Calculated properties

zinc-blende ZnSe (No. 216), Sb_Se, charge state -1 by PBEsol -> nearest-neighbor Sb–Zn distance (4 Zn atoms) 2.50 angstrom, force constant k of the Sb–Zn stretch (4 nearest Zn atoms) 7.1 eV/Å²